gaseous SBr, name: sulfur monobromide by ωB97X-D3(BJ) -> interatomic distance d(S-Br) 2.117 angstrom